Task: estimate the r²SCAN + Boltzmann transport with a constant mean free path result for Ti₂ZrH₄ (space group Fd3̄m, No. 227) (structure optimized with r2SCAN) (remark: this method missed its lab check; its Fermi surface is small, so slight doping could change this greatly; the bands' parts of the mean Hall coefficient nearly cancel, so unequal scattering could change even its sign).
Answer: nH(295 K) from the magnitude of the mean Hall coefficient 0.139 ×10²² cm⁻³ and μ_Hall/ℓ (T = 295 K, MFP ℓ in nm) 1.80 cm² V⁻¹ s⁻¹

Q: What does LAK + Boltzmann transport with a constant mean free path give for Bi₃Ni (space group Pnma, No. 62) (geometry optimized at the r²SCAN level, axis convention b < a < c) (remark: the same calculation in r2SCAN missed its lab check; without dispersion, so weakly bound layers or chains may lie too far apart; so anisotropic that a polycrystal's value can lie far from the mean)?
A: The nH(295 K) from the magnitude of the mean Hall coefficient is 1.57 ×10²² cm⁻³ and the μ_Hall/ℓ (T = 295 K, MFP ℓ in nm) is 1.68 cm² V⁻¹ s⁻¹.

Task: estimate the HSE06 + Boltzmann transport with a constant mean free path result for CuSr (space group P6₃/mmc, No. 194) (structure optimized with r2SCAN) (remark: the same calculation in r2SCAN missed its lab check; without dispersion, so weakly bound layers or chains may lie too far apart).
Answer: nH(295 K) from the magnitude of the mean Hall coefficient 3.47 ×10²² cm⁻³ and μ_Hall/ℓ (T = 295 K, MFP ℓ in nm) 0.910 cm² V⁻¹ s⁻¹

Q: What does HSE06 + Boltzmann transport with a constant mean free path give for PtTe (space group R3̄m, No. 166) (structure optimized with r2SCAN) (remark: the same calculation in r2SCAN missed its lab check; without dispersion, so weakly bound layers or chains may lie too far apart)?
A: The nH(295 K) from the magnitude of the mean Hall coefficient is 3.62 ×10²² cm⁻³ and the μ_Hall/ℓ (T = 295 K, MFP ℓ in nm) is 1.39 cm² V⁻¹ s⁻¹.